Computed values

Q: What does r²SCAN+rVV10 give for the etch step (*O)2Si(OH)2 + HF(g) + HF(g) → (*O)2SiF(OH) + HF(g) + H2O(g) (HF replacing OH, with a second HF as the proton's relay) on α-quartz SiO2(0001) with 9.7 OH per nm², all in geminal Si(OH)2 pairs (1.44 nm^2 surface supercell)?
A: The ν_imag of the transition state (lower bound) is 241 cm-1.

Task: estimate the r²SCAN+rVV10 result for the reaction Si-H* + AlMe2(OiPr) → Si-Me* + AlHMe(OiPr) (ligand's swap with surface hydrogen) on hydrogen-passivated Si(100)-2×1 surface with one H bonded to each dimer Si atom (slab area 1.18 nm² per cell) (remark: so low a frequency is only rough).
Answer: transition-state ν_imag (lower bound) 177 cm-1